Crystal & System & Functional & Remark & Isotropic ⁶⁹Ga hyperfine coupling a [MHz] & Axial ⁶⁹Ga hyperfine coupling b (A∥ = a + 2b) [MHz] \\
\hline
GaN & complex formed by a F-for-N substitution and a Li-for-Ga substitution (F_N–Li_Ga), charge +1, spin 1/2, about Cs symmetry, nucleus: Ga with 4 N at 1.92 to 1.96 Å, 1.95 Å from the atom with the most spin, mean of 2 alike & r2SCAN on HSE06 geometries & the isotropic part lacks core polarization; in a test radical the isotropic part was over 25% off the all-electron value & -90.5 & 1.32 \\
GaAs & complex formed by antisite As on the Ga sublattice and antisite Ga on the As sublattice (As_Ga–Ga_As), charge +1, spin 1/2, about Cs symmetry, nucleus: Ga with 3 As at 2.43 to 2.48 Å and 1 Ga at 2.49 Å, 2.49 Å from the atom with the most spin, mean of 2 alike & hybrid DFT (HSE06) & probably depends on the cell's size; sensitive to the k-mesh; the isotropic part lacks core polarization & 205 & 40.9 \\
monoclinic Ga2O3 & Re-for-Ga substitution (Re_Ga), charge +1, spin 3/2, on the Ga site with 6 O at a mean 2.00 Å, about Cs symmetry, nucleus: Ga with 4 O at 1.83 to 1.86 Å, 3.39 Å from the atom with the most spin, mean of 2 alike & DD-PBE0 on HSE06 geometries & the isotropic part lacks core polarization & 20.8 & 1.24 \\
GaP & complex formed by a Cd-for-Ga substitution and an O-for-P substitution (Cd_Ga–O_P), charge -1, spin 1/2, about C3v symmetry, nucleus: Ga with 4 P at 2.36 to 2.38 Å, 4.0 Å from the atom with the most spin, mean of 6 alike & PBEsol on HSE06 geometries & this charge is never the stable one; probably depends on the cell's size; the isotropic part lacks core polarization & 115 & 2.52 \\